First-principles data

We ran DFT-HSE06 on near-interfacial V_O defect with one N atom added, a-SiO2 on a-InGaZnO4, model #2 (2.3 Å into the a-InGaZnO4 from interface 1) (remark: one site in one model; includes a wider rearrangement of the stack; this method missed its lab check) and found that its (+2/+1) charge transition level above the VBM of amorphous InGaZnO4 is 1.49 eV.

We ran HISS on V_O near the a-Al2O3/a-InGaZnO4 interface (0.4 Å into the a-Al2O3 from interface 2) (remark: one site in one model; a metastable level in HSE06; the same calculation in HSE06 missed its lab check) and found that its (+1/0) charge transition level above the VBM of amorphous InGaZnO4 is 3.08 eV.